Calculated properties

According to DFT (PBEsol), Cd2Zn2S3Te (space group P3m1) has an isotropic shear modulus μ (Hill approximation) of 19.70 GPa, a Young's modulus (Voigt–Reuss–Hill average) of 53.10 GPa, an elastic tensor component C11 of 81.37 GPa, an elastic tensor component C12 of 45.02 GPa, an elastic tensor component C13 of 40.13 GPa and an elastic tensor component C33 of 114.8 GPa. According to r2SCAN meta-GGA, Zr3MoRh2 (space group P4/mmm) has a ΔE_f of -0.60 eV per atom. According to PET-MAD-S 1.6 (machine-learned potential), ZnSiAs2 (space group R3m, #160) ((11-20)-plane biaxial strain: -1%) has a softest optical mode frequency at q = 0 (negative if unstable) of 63.66 cm-1. According to r2SCAN meta-GGA, β-ZrSi (space group Cmcm) (+2% biaxial strain in the (010) plane) has a softest optical mode frequency at q = 0 (negative if unstable) of 144.2 cm-1. At the WC level, Sr7CaN4 (space group R3m) shows a volume of 27.3 Å³/atom. According to DFT (PBEsol), BaSr3Zn4O8 (space group Pm, #6) has a volume of 14.0 Å³/atom. According to DFT (PBEsol), Ga3AlP4 (space group P-4m2) (-0.75% biaxial strain in the (001) plane) has a calculated direct gap E_g,dir of 1.502 eV. According to r2SCAN meta-GGA, Li2BaTiO4 (space group I-42m, #121) (remark: without LO-TO splitting) has an ω_max(Γ) of 726 cm-1. According to rSCAN, Cs4AgI3 (space group Cmmm, #65) (at a pressure of 4 GPa) has a volume of 44.0 Å³/atom. According to r2SCAN meta-GGA, HfW5Ga2 (space group P-4m2, #115) has a calculated density of 16.15 g/cm3, an avg. NN distance r_NN of 2.582 Å, a cell length a of 5.034 Å, a lattice parameter c of 5.021 Å and a mean first-shell distance at the W site of 2.633 Å. At the r2SCAN meta-GGA level, NiAl4 (space group R-3m, #166) (in the AgAl4 lattice) (remark: without LO-TO splitting) shows an ω_max(Γ) of 277 cm-1. At the r2SCAN meta-GGA level, Rb2BiSbO4 (space group C2, #5) (+3% [100] uniaxial strain) shows a volume of 21.3 Å³/atom. According to PET-OMat-S (machine-learned potential), GaB4As3Sb2 (space group R3m) has an elastic tensor component C11 of 185.2 GPa, an elastic tensor component C12 of 45.79 GPa, an elastic tensor component C13 of 19.71 GPa, an elastic tensor component C33 of 84.52 GPa and an elastic tensor component C44 of -5.61 GPa. At the MACE-MPA-0+D3(BJ) (machine-learned potential) level, Ti2Pt2S7Te (space group Cm, #8) shows a ΔE_f of -0.82 eV per atom. At the r2SCAN meta-GGA level, GaAl2N3 (space group Immm, #71) (-0.8% [010] uniaxial strain) shows a softest optical mode frequency at q = 0 (negative if unstable) of 191.1 cm-1, a κ_l,avg (300 K) of 28.62 W/(m·K) and a κ_l,avg (300 K, no isotope scattering) of 28.85 W/(m·K). According to HSE03, Hf2ZrSSe5 (space group Cm, #8) has a calculated band gap of 1.04 eV. At the r2SCAN meta-GGA level, Pb3S4 (space group Pbam, #55) shows a calculated density of 6.557 g/cm3, an avg. NN distance r_NN of 2.704 Å, a cell length a of 7.953 Å, a unit-cell parameter b of 11.72 Å, a lattice parameter c of 4.076 Å and a mean first-shell distance at the S site of 2.896 Å. At the DFT (PBEsol) level, W4Rh (space group I4/m, #87) (in the W4Ag lattice) shows a N(E) within ~0.2 eV of E_F of 1.056 states/eV per atom, an intraband plasma frequency ω_p (isotropic average) of 4.817 eV, a basal-plane Drude plasma energy ħω_p of 4.626 eV, a c-axis Drude plasma frequency of 5.177 eV, a ρ × λ (directional average) of 8.621 10⁻¹⁶ Ω m² and a product of resistivity and electron mean free path in the ab plane of 9.467 10⁻¹⁶ Ω m². According to r2SCAN meta-GGA, CsPSSe2 (space group Immm, #71) (+1.6% strain along the [100] axis, no transverse cell relaxation) has a calculated band gap of 1.68 eV. According to DFT (PBEsol), TaAsO5 (space group P4/nmm, #129) (remark: doubtful) has a harmonic mean of the directional hole effective masses of 2.787 mₑ. According to DFT (PBEsol), Y2Pt2Cu (space group Immm) has a ΔE_f of -0.94 eV per atom. At the r2SCAN+D4 level, SrLa2AlN (space group P4/mmm, #123) shows a N(E) within ~0.2 eV of E_F of 0.525 states/eV per atom. At the HSE06+D3 level, ZrTiF4 (space group Pm, #6) shows a calculated density of 4.664 g/cm3, an avg. NN distance r_NN of 2.132 Å, a mean nearest-neighbour (NN) distance of titanium for a coordination number of 6 of 2.123 Å and a mean nearest-neighbour (NN) distance of zirconium for a coordination number of 6 of 2.190 Å. At the r2SCAN+rVV10 level, HfZrS4 (space group P-3m1, #164) (superlattice period 1 + 1) shows a volume of 22.5 Å³/atom.